Simulation summary

## reactant-side complex (C6H5NH2 + SiCl(OSiH3)3 → HCl + Si(OSiH3)3(NHC6H5), gas phase), singlet; second reactant: a molecular model of a chloride; surface modeled: silica
ωB97M-V//ωB97X-D3(BJ) results
remark: not checked against measurements
relative enthalpy ΔH at 298 K (isolated reactants taken as zero): -29.8 kJ mol⁻¹

## the reactant complex of the gas-phase reaction Ru(C2H5)Cp(CO)2 + Si(O)(OSiH3)3 → Ru(C2H4)Cp(CO)2 + Si(OH)(OSiH3)3, doublet; second reactant: a molecular model of a non-bridging oxygen, which is an Si-O radical; surface modeled: silica
ωB97M-V//ωB97X-D3(BJ) results
remark: not checked against measurements
relative enthalpy ΔH at 298 K (isolated reactants taken as zero): -115.3 kJ mol⁻¹

## pre-reaction adduct in the vapor-phase ligand substitution TiF4 + SiH3N(CH3)2 → Ti(N(CH3)2)F3 + SiH3F, singlet state
r2SCAN-D4//ωB97X-D3(BJ) results
remark: not checked against measurements
relative enthalpy ΔH at 298 K (isolated reactants taken as zero): -66.7 kJ mol⁻¹

## intermediate in the gas-phase exchange of ligands between Rh(CH2CHCH2)3 and AlH3 to give RhH(CH2CHCH2)2 and AlH2(CH2CHCH2), singlet, both breaking and forming bonds present
PBE0-D3(BJ)//ωB97X-D3(BJ) results
remark: not checked against measurements
relative enthalpy ΔH at 298 K (isolated reactants taken as zero): -111.6 kJ mol⁻¹

## product complex of the gas-phase reaction CoCp(CO)2 + Si(CH3)(OSiH3)3 → Co(CH3)(CO)2 + Si(OSiH3)3(cyclo[CHCHCHCHCH]), singlet; second reactant: a molecular model of a methyl; surface modeled: a low-k organosilicate
PBE0-D3(BJ)//ωB97X-D3(BJ) results
remark: not checked against measurements
relative enthalpy ΔH at 298 K (isolated reactants taken as zero): 135.5 kJ mol⁻¹

## product complex for the gas-phase silylation reaction NbF5 + SiHCl3 → Nb(SiCl3)F4 + HF, singlet state
PW6B95-D3(BJ)//ωB97X-D3(BJ) results
remark: not checked against measurements
relative enthalpy ΔH at 298 K (isolated reactants taken as zero): 118.2 kJ mol⁻¹

## reactant complex of the gas-phase ligand exchange Cu(acac)2 + Zn(C2H5)2 → Cu(C2H5)(acac) + Zn(C2H5)(acac), doublet; acac: acetylacetonate
PBE0-D3(BJ)//ωB97X-D3(BJ) results
remark: not checked against measurements
relative enthalpy ΔH at 298 K (isolated reactants taken as zero): -61.7 kJ mol⁻¹

## entrance-channel complex of the gas-phase MoO2I2 + CH3OH → Mo(OHCH2O)(OH)I2 addition, singlet state
ωB97M-V//ωB97X-D3(BJ) results
remark: not checked against measurements
relative enthalpy ΔH at 298 K (isolated reactants taken as zero): -36.0 kJ mol⁻¹

## WOClF3···SiH2ClF product complex formed by gas-phase ligand exchange between WOF4 and SiH2Cl2, singlet state
r2SCAN-D4//ωB97X-D3(BJ) results
remark: not checked against measurements
relative enthalpy ΔH at 298 K (isolated reactants taken as zero): -52.0 kJ mol⁻¹

## pre-reaction complex of the gas-phase ligand exchange Ta(CH3)3Cl2 + AlH3 → TaH(CH3)3Cl + AlH2Cl, singlet state
PBE0-D3(BJ)//ωB97X-D3(BJ) results
remark: not checked against measurements
relative enthalpy ΔH at 298 K (isolated reactants taken as zero): -75.7 kJ mol⁻¹

## entrance-channel complex of the gas-phase IrF6 + CH3OH → Ir(CH3O)F5 + HF protolysis, multiplicity = 4
PBE0-D3(BJ)//ωB97X-D3(BJ) results
remark: not checked against measurements; strong spin-orbit coupling is left out
relative enthalpy ΔH at 298 K (isolated reactants taken as zero): -8.4 kJ mol⁻¹

## intermediate of the gas-phase ligand exchange Ir(acac)(CO)2 + SiH3N(CH3)2 → Ir(N(CH3)2)(CO)2 + SiH3OC(CH3)(CHC(CH3)(O)), singlet, with both the old and the new bonds; acac: acetylacetonate
ωB97M-V//ωB97X-D3(BJ) results
remark: not checked against measurements
relative enthalpy ΔH at 298 K (isolated reactants taken as zero): 4.5 kJ mol⁻¹

## encounter complex of Si(OCH3)3(CH2CH2CH3) and Si(OH)(NH2)3 on the gas-phase pathway to Si(NH2)3(OSi(OCH3)2(CH2CH2CH3)) and CH3OH, singlet; second reactant: a molecular model of a silanol on nitride; surface modeled: silicon nitride
PW6B95-D3(BJ)//ωB97X-D3(BJ) results
remark: not checked against measurements
relative enthalpy ΔH at 298 K (isolated reactants taken as zero): -30.1 kJ mol⁻¹

## pre-reaction complex of the gas-phase ligand exchange TaI5 + BH3 → TaHI4 + BH2I, singlet state
PBE0-D3(BJ)//ωB97X-D3(BJ) results
remark: not checked against measurements
relative enthalpy ΔH at 298 K (isolated reactants taken as zero): -39.4 kJ mol⁻¹

## the product complex of the gas-phase protolysis IrF6 + HCOOH → Ir(HCOO)F5 + HF, quartet
r2SCAN-D4//ωB97X-D3(BJ) results
remark: not checked against measurements; strong spin-orbit coupling is left out
relative enthalpy ΔH at 298 K (isolated reactants taken as zero): 34.8 kJ mol⁻¹

## intermediate of the gas-phase oxidative addition Rh(C2H4)Cp + H2 → RhH2(C2H4)Cp, singlet, both breaking and forming bonds present
r2SCAN-D4//ωB97X-D3(BJ) results
remark: not checked against measurements
relative enthalpy ΔH at 298 K (isolated reactants taken as zero): -112.4 kJ mol⁻¹

## reactant complex of the gas-phase oxidative addition CoCp(CO) + SiH2Cl2 → CoH(SiHCl2)Cp(CO), in the S = 1 spin state
r2SCAN-D4//ωB97X-D3(BJ) results
remark: not checked against measurements
relative enthalpy ΔH at 298 K (isolated reactants taken as zero): -12.1 kJ mol⁻¹

## intermediate of the gas-phase ligand exchange Al(CH3)2Cl + AlCl3 → Al(CH3)Cl2 + Al(CH3)Cl2, singlet, both breaking and forming bonds present
ωB97M-V//ωB97X-D3(BJ) results
remark: not checked against measurements
relative enthalpy ΔH at 298 K (isolated reactants taken as zero): -105.2 kJ mol⁻¹

## an intermediate of the gas-phase oxidative addition RhCp + H2 → RhH2Cp, triplet, with both the old and the new bonds
r2SCAN-D4//ωB97X-D3(BJ) results
remark: not checked against measurements
relative enthalpy ΔH at 298 K (isolated reactants taken as zero): -97.3 kJ mol⁻¹

## entrance-channel complex of the gas-phase Al(CH3)3 + CH3OH → Al(CH3O)(CH3)2 + CH4 protolysis, singlet state
r2SCAN-D4//ωB97X-D3(BJ) results
remark: not checked against measurements
relative enthalpy ΔH at 298 K (isolated reactants taken as zero): -80.8 kJ mol⁻¹

## an intermediate of the gas-phase ligand exchange TiI4 + AlH3 → TiHI3 + AlH2I, singlet, with both the old and the new bonds
PBE0-D3(BJ)//ωB97X-D3(BJ) results
remark: not checked against measurements
relative enthalpy ΔH at 298 K (isolated reactants taken as zero): -110.7 kJ mol⁻¹

## the product complex of the gas-phase reaction Si(CH3)2(N(CH3)2)2 + Si(CH3)(OSiH3)3 → Si(CH3)3(N(CH3)2) + Si(OSiH3)3(N(CH3)2), singlet; second reactant: a molecular model of a methyl; surface modeled: a low-k organosilicate
PBE0-D3(BJ)//ωB97X-D3(BJ) results
remark: not checked against measurements
relative enthalpy ΔH at 298 K (isolated reactants taken as zero): -22.4 kJ mol⁻¹

## NbClF4···SiH2ClF product complex formed by gas-phase ligand exchange between NbF5 and SiH2Cl2, singlet state
PW6B95-D3(BJ)//ωB97X-D3(BJ) results
remark: not checked against measurements
relative enthalpy ΔH at 298 K (isolated reactants taken as zero): -44.9 kJ mol⁻¹

## prereaction complex for gas-phase formation of Mo(SiH3)2Br4 from MoBr4 and Si2H6 by oxidative addition (OA), in the S = 1 spin state
r2SCAN-D4//ωB97X-D3(BJ) results
remark: not checked against measurements
relative enthalpy ΔH at 298 K (isolated reactants taken as zero): -3.1 kJ mol⁻¹